Task: estimate the VASP (PBE, rigid bands) result for H|Ge1Si1|Cl at +0.2% strain with 15×10¹² holes per cm².
Answer: Stark contribution to the band-gap shift 15 meV

Q: What does VASP (PBE, rigid bands) give for CN|Ge3|CN at +1.5% strain with 20×10¹² electrons per cm²?
A: The Stark contribution to the band-gap shift is -17 meV.